{"compound": "Al(C2H5)Cl* dissociation into AlCl* and C2H5* on the Al/Ru-terminated RuAl(110) surface", "method": "RPBE//rev-vdW-DF2", "remark": "an earlier saddle may be higher", "barrier height from the adsorbed reactant to the transition state [eV]": 0.33}
{"compound": "intermediate II of the aqueous-phase hydrolysis of Si–O in SiF3–OSi(OH)3 (SiO2 cluster)", "system": "1 further explicit water, in pure water, associative path; at this point: adduct", "method": "B3LYP-D4/C-PCM", "d(Si–O) for the bond to the leaving group [Å]": 1.664}
{"compound": "w-AlN", "system": "Ge–Si complex (Ge_Al–Si_Al), charge -2, atom: Si with 4 N at 1.65 to 1.81 Å, part of the defect", "method": "r²SCAN ΔSCF", "remark": "such values missed their lab check; the frozen core may make Si's shifts 10 to 20% too large", "Si 2p XPS chemical shift vs. Si on the Al site (q = +1) [eV]": -1.91, "Si 2p initial-state CLS vs. Si_Al (q = +1) [eV]": -1.86, "final-state contribution to the Si 2p core-level shift relative to Si on the Al site in charge state +1 [eV]": -0.05}
{"compound": "diamond cubic Si", "space_group": "Fd-3m", "system": "S–N complex (S_Si–N_i), charge 0, Cs symmetry, atom: the defect's N, with 3 Si as neighbours", "method": "DFT-r2SCAN", "remark": "a nearby empty level may soften the modes too much; may depend on the cell's size and k-points", "ω_E (stiffest axis, all other atoms clamped) [1/cm]": 951, "middle principal Einstein frequency of the atom with the rest of the lattice held fixed [1/cm]": 573, "lowest principal Einstein frequency of the atom with the rest of the lattice held fixed [1/cm]": 252}
{"compound": "4H-SiC", "system": "Sc–vacancy complex (Sc_Si–V_C), 4H polytype, charge 0, spin 1/2, on the hexagonal site of C and the quasi-cubic site of Si, about Cs symmetry, nucleus: C with 4 Si at 1.87 to 1.90 Å, 4.9 Å from the atom with the most spin, mean of 2 alike", "method": "r²SCAN on HSE06 geometries", "Voronoi spin population of the atom [electrons]": 0.032}
{"compound": "amorphous indium zinc oxide with an atomic In:Zn ratio of 1:2", "system": "O atom (bonded to 1 In and 3 Zn; 3.72 Å from the defect) at an O vacancy (charge +2; the missing O was bonded to 1 In and 3 Zn; nearest metals Zn at 2.1 Å, Zn at 2.3 Å, In at 2.6 Å, Zn at 2.9 Å and Zn at 2.9 Å)", "method": "HSE06 on r²SCAN geometries", "remark": "such values missed their lab check; a learned potential made the glass; the sign means little, as η is near 1", "¹⁷O NMR quadrupolar coupling parameter C_Q [MHz]": -2.27}
{"compound": "hexagonal La2O3", "space_group": "P-3m1", "system": "Si–H complex (Si_La–H_i), charge +2, atom: O with 5 La at 2.40 to 2.79 Å, 3.7 Å from the defect", "method": "PBEsol ΔSCF on r²SCAN geometries", "remark": "such values missed their lab check", "O 1s XPS chemical shift vs. the equivalent site in the defect-free crystal [eV]": -0.07, "O 1s core-level shift with respect to the site-averaged pristine bulk value [eV]": -0.33}
{"compound": "diffusion of tungsten along a Σ7 (321)[-111] symmetrical tilt grain boundary in face-centered cubic iridium", "method": "DFT-PBEsol", "remark": "the same calculation in r2SCAN missed its lab check", "segregation energy from the Ir lattice interior, most stable bulk site as reference (negative = stable segregation) [eV]": -0.01}
{"compound": "a free-standing (101) film of 6 cation layers cut from tetragonal (P42/nmc) ZrO2", "system": "indexed on a 3.6 × 3.6 × 5.2 Å cell, bare, doped with 1 Ta for Zr and 1 N for O per 45 Å² cell, dopants in the outermost cation layer", "method": "r²SCAN+rVV10", "remark": "not checked against measurements", "Ta solution energy with monoclinic TaON as source and monoclinic ZrO2 as sink [eV per Ta]": 0.435, "E_vac offset change vs. undoped film (dopant-side face − far face) [eV]": -0.10}
{"compound": "bixbyite In2O3", "space_group": "Ia-3", "system": "N–Sn complex (N_O–Sn_In), charge +1, spin 1/2, on the In site with 6 O at a mean 2.18 Å, about C1 symmetry, nucleus: In with 5 O at 2.16 to 2.23 Å and 1 N at 2.17 Å, 2.17 Å from the atom with the most spin", "method": "DFT-HSE06", "indium-115 quadrupole coupling constant eQV_zz/h [MHz]": -148, "quadrupole asymmetry parameter": 0.75, "Voronoi spin population of the atom [electrons]": -0.006, "atomic s spin population ρ_s (PAW sphere) [electrons]": -0.006, "integrated p spin density inside the atomic PAW sphere [electrons]": -0.006, "d-projected spin magnetization within the atom's PAW sphere [electrons]": 0.001}
{"compound": "α-Al2O3", "space_group": "R-3c", "system": "La–Y complex (La_Al–Y_Al), charge +2, spin 1, about C1 symmetry, nucleus: Y with 9 O at 2.03 to 2.83 Å, part of the defect, 6.12 Å from the atom with the most spin", "method": "DFT-HSE06", "remark": "the isotropic part lacks core polarization", "A_iso(⁸⁹Y) [MHz]": 3.19, "⁸⁹Y uniaxial hyperfine constant (A∥ − a_iso)/2 [MHz]": -0.18}
{"compound": "one Zr atom on free-standing monolayer 1T-TiS2 with one S vacancy in the upper face", "system": "where it lands from below", "method": "r²SCAN+rVV10", "remark": "this method missed its lab check; the atom pulls one of the sheet's from its place", "out-of-plane position relative to the sheet center plane [Å]": -2.48}
{"compound": "gas-phase formation of BBrCl2 and HCl from BCl3 and HBr by protonolysis", "method": "CCSD(T)//ωB97X-D3(BJ)", "remark": "the same calculation in ωB97M-V missed its lab check on activation energies; its basis overbinds saddles with such heavy atoms, so the barrier is probably too low", "ΔH‡(298 K) relative to separated reactants on the singlet surface [kJ mol⁻¹]": 98.4}
{"compound": "tantalum nitride (TaN)", "space_group": "P-62m", "system": "P interstitial migration, parallel to [001], the direction of highest diffusivity, in P2 gas at 1 bar, treated as a dilute solid solution with no compound phases, at equilibrium P replaces one N and pushes it off its site", "method": "RPBE + harmonic transition-state theory on rescaled r²SCAN geometries and vibrations", "remark": "not checked against measurements; the small cell strains the interstitial, raising its energy; the small cell strains the saddle, raising its energy; one saddle of the network is mostly a move of host atoms, with an assumed prefactor; a lower path may have been missed", "base-10 logarithm of the permeability in atoms per meter per second at 100 °C": -94.4, "base-10 logarithm of the permeability in atoms per meter per second at 400 °C": -44.9, "base-10 logarithm of the permeability in atoms per meter per second at 800 °C": -21.9}
{"compound": "ZrSSe (Se-Zr-S from the bottom) on ZrS2 bilayer in AbC BcA stacking", "system": "sites labeled bottom to top, uppercase for anions and lowercase for cations, strained to the same lattice parameter", "method": "rev-vdW-DF2", "remark": "not checked against measurements", "valence band edge referenced to the upper vacuum level [eV]": -5.924, "CBM energy referenced to the top-surface vacuum level [eV]": -5.479}
{"compound": "gas-phase ion-pair formation e⁻ + CoCp(SMe2) → Co(SMe2)⁺ + Cp⁻ + e⁻", "method": "B2GP-PLYP-D3(BJ)//ωB97X-D3(BJ)", "remark": "not checked against measurements", "reaction threshold energy from thermochemistry at 0 K [eV]": 7.62}